Relaxed structures from a DFT study of the aqueous oxidation of the Ge-Si bond of GeH2(OH)-SiH3 (a cluster model of SiGe) by H2SO5; 3 further explicit waters, its parts already together

They can include metastable forms and fragments. Learned potentials proposed many of the starting structures.

The reactants' complex (1 Ge, 14 H, 9 O, 1 S and 1 Si atoms, singlet), relaxed in B3LYP-D4 in a continuum of water:
26
pbc="F F F"
O 0.861 -1.415 0.7
Ge -0.53 -2.399 1.573
Si -2.307 -0.874 2.092
O -1.413 1.051 -0.536
O -1.347 0.938 -1.97
S -0.867 -0.588 -2.401
O 0.477 -0.748 -1.818
O -0.866 -0.445 -3.837
O -1.828 -1.505 -1.834
O 0.833 2.38 -0.044
O 2.358 1.328 -1.99
O 1.588 0.675 1.907
H 0.691 -1.169 -0.258
H 0.256 -2.926 2.781
H -0.795 -3.487 0.529
H -1.727 0.463 2.35
H -3.296 -0.83 0.993
H -2.953 -1.387 3.327
H -0.585 1.585 -0.337
H 2.336 1.75 -2.862
H 0.801 3.348 0.001
H 1.44 2.145 -0.797
H 1.768 0.548 -2.068
H 1.187 -0.558 1.201
H 2.55 0.715 2.028
H 1.367 1.404 1.271

The products' complex (1 Ge, 14 H, 9 O, 1 S and 1 Si atoms, singlet), relaxed in B3LYP-D4 in a continuum of water:
26
pbc="F F F"
O -0.408 1.801 -0.199
Ge 1.084 1.704 -1.209
Si 0.493 -0.705 -3.199
O 1.085 -0.025 -1.8
O -1.41 -2.005 0.481
S -2.483 -1 0.597
O -2.275 0.03 -0.591
O -3.793 -1.568 0.354
O -2.38 -0.238 1.844
O 1.973 -0.255 2.22
O -0.2 1.31 2.46
O 1.129 -1.619 0.28
H -1.521 0.695 -0.424
H 0.869 2.59 -2.432
H 2.321 1.857 -0.332
H -0.109 -2.009 -2.841
H 1.601 -0.911 -4.162
H -0.526 0.191 -3.798
H 1.493 -1.075 1.099
H 1.197 -1.028 -0.534
H 1.211 0.345 2.436
H 2.124 -0.791 3.014
H -0.374 1.963 3.154
H -0.228 1.761 0.775
H 0.133 -1.766 0.416
H -1.007 0.747 2.392

An intermediate (1 Ge, 14 H, 9 O, 1 S and 1 Si atoms, singlet), relaxed in B3LYP-D4 in a continuum of water:
26
pbc="F F F"
O -0.56 -2.744 -0.42
Ge 0.175 -1.42 1.154
Si -1.986 -0.455 1.458
O -0.961 1.039 -1.24
O -0.977 1.013 -2.677
S -0.405 -0.448 -3.241
O 0.965 -0.55 -2.78
O -0.589 -0.234 -4.66
O -1.285 -1.461 -2.66
O 1.418 2.127 -0.673
O 1.261 2.254 2.09
O 0.902 -0.239 2.804
H -0.807 -2.286 -1.269
H 0.582 -2.679 1.92
H 1.224 -0.833 0.213
H -1.85 1.016 1.567
H -2.89 -0.822 0.346
H -2.529 -0.987 2.734
H -0.074 1.458 -1.044
H 1.318 2.26 1.106
H 1.592 2.967 -1.128
H 2.121 1.526 -0.97
H 0.469 2.774 2.301
H 0.087 -3.428 -0.662
H 1.735 -0.575 3.174
H 1.064 0.729 2.559

An intermediate (1 Ge, 14 H, 9 O, 1 S and 1 Si atoms, singlet), relaxed in B3LYP-D4 in a continuum of water:
26
pbc="F F F"
O -0.093 0.51 -2.103
Ge 1.359 1.702 -1.565
Si 2.268 1.214 0.586
O 0.935 -0.264 0.884
O 1.503 -1.597 0.837
S 0.746 -2.534 -0.262
O 0.85 -1.848 -1.551
O 1.526 -3.746 -0.168
O -0.641 -2.68 0.177
O -0.957 -0.007 2.683
O -2.423 -0.893 0.872
O -2.423 1.017 -0.948
H 0.152 -0.442 -1.89
H 0.603 3.037 -1.713
H 2.269 1.498 -2.792
H 3.321 0.177 0.733
H 1.541 1.83 1.73
H 3.221 2.409 0.337
H -2.478 -0.161 0.182
H -0.977 0.708 -1.667
H -0.132 -0.127 2.12
H -0.871 -0.618 3.431
H -1.897 -0.498 1.703
H -1.79 -1.585 0.509
H -2.444 1.906 -0.552
H -3.168 0.992 -1.572
